DFT results

- BiCuCa (10-10) surface (P-62m), 12.4-Å-thick slab: r2SCAN meta-GGA vacuum work function 2.48 eV
- SnGeSSe3 (P21/m), sheet, 1 layer: r2SCAN+D3(BJ) EA 5.56 eV
- Pt<sub>6</sub>ZnMg<sub>3</sub>Si<sub>2</sub> (R3m): DFT (PBEsol) (remark: doubtful: the cell and its end members may not have kept one structure) mixing enthalpy with respect to R-3m Mg<sub>2</sub>Pt<sub>3</sub>Si and R-3m Zn<sub>2</sub>Pt<sub>3</sub>Si -7.498 meV per atom
- VCrRbCl<sub>6</sub> (11-20) surface (P312), 9.3-Å-thick slab: HSE06 hybrid DFT calculated VBM–CBM gap 1.07 eV
- Al<sub>2</sub>Ga<sub>4</sub>P<sub>3</sub>As<sub>3</sub> (Pm), neutral antisite aluminum on the gallium sublattice (next to 2 As and 2 P), relative to the pure elements, supercell of 24 atoms: r2SCAN meta-GGA E<sub>form</sub> -0.40 eV
- BiF<sub>3</sub> (1 0 0) surface (Pnma), 13.0-Å-thick slab: HSE06 hybrid DFT ionization potential 8.34 eV
- Sn<sub>5</sub>In, (010) film, t<sub>film</sub> ≈ 14 Å, surface ∥ parent {110}_tet, Si replacing the outermost Sn: AM05 vacuum work function 4.64 eV
- chalcopyrite AlCuSe<sub>2</sub> (I-42d), ruthenium dopant on a copper site, on 1 of 8 sublattice sites: r2SCAN meta-GGA a 5.618 angstrom, cell length c 11.07 angstrom, mean dopant–neighbour distance over the 4 closest atoms 2.517 angstrom, relative variation of the volume per atom 1.037 %
- Cu<sub>3</sub>Ag<sub>5</sub> (Pmm2), indium dopant on a silver site (next to 7 Ag and 6 Cu), on 1 of 20 sublattice sites: DFT-LDA DOS near E<sub>F</sub> (about ±0.4 eV) 0.287 states/eV per atom
- Cu<sub>4</sub>ScP<sub>2</sub> (P4<sub>2</sub>/mnm), neutral copper monovacancy, relative to the pure elements, supercell of 28 atoms: optPBE-vdW (remark: doubtful: it includes the strain energy of another functional's geometry) E<sub>form</sub> -0.10 eV
- NbHf<sub>4</sub>C<sub>5</sub> (R-3m), boron dopant on a carbon site (site 3 of 3), on 1 of 20 sublattice sites: DFT (PBEsol) DOS near E<sub>F</sub> (about ±0.4 eV) 0.211 states/eV per atom
- CrAgRb<sub>2</sub>Cl<sub>6</sub> (R-3): HSE06 hybrid DFT calculated largest gap near E<sub>F</sub> 2.842 eV, calculated E<sub>LUMO</sub> − E<sub>HOMO</sub> 2.842 eV, maximum local spin moment 2.897 Bohr magnetons
- AlPt<sub>2</sub>MgCa, (100) film, ~10 Å thick, outermost Al replaced by In: vdW-DF3-opt1 (remark: doubtful) DOS near E<sub>F</sub> (about ±0.2 eV) 0.398 states/eV per atom
- SnAu<sub>3</sub>Sb<sub>2</sub> (I4/mmm), neutral gold monovacancy (next to 5 Sb and 1 Sn), supercell of 30 atoms: DFT-LDA DOS near E<sub>F</sub> (about ±0.4 eV) 0.413 states/eV per atom
- Sn<sub>2</sub>Ge<sub>5</sub>Se<sub>2</sub>Te<sub>5</sub> (Cm), antimony dopant on a selenium site (next to 6 Ge), on 1 of 6 sublattice sites: MS2 calculated largest gap near E<sub>F</sub> 0.323 eV, calculated E<sub>LUMO</sub> − E<sub>HOMO</sub> 0.000 eV
- Pt<sub>9</sub>YCa<sub>2</sub> (C2/m), hafnium dopant on a calcium site, on 1 of 6 sublattice sites: r2SCAN meta-GGA ΔE<sub>sub</sub> 0.70 eV